HSE06 gives Zn substituting for In in Mg2InGa (space group P4/mmm) (12.5% Zn) an average DOS within approximately ±0.4 eV of the Fermi level of 0.334 states/eV per atom.